crystal; symmetry; functional; polycrystalline shear modulus in the Voigt-Reuss-Hill approximation [GPa]; Young's modulus (Voigt–Reuss–Hill average) [GPa]; stiffness matrix element C11 [GPa]; stiffness matrix element C12 [GPa]; stiffness matrix element C13 [GPa]; stiffness matrix element C33 [GPa]
In2GaTe2Se; P3m1; SevenNet-l3i5 (machine-learned potential); 18.64; 48.80; 67.64; 30.45; 32.46; 58.45